(100)-oriented Al2BAs3 surface in I-4m2, no. 119, 7.5 Å thick layer | DFT-r2SCAN | E_vac − E_CBM: 4.5 eV
Cs3AuGe4 in Pmmn, (100) surface, 14.2 Å film | DFT-HSE06 | calculated energy band gap: 0.9 eV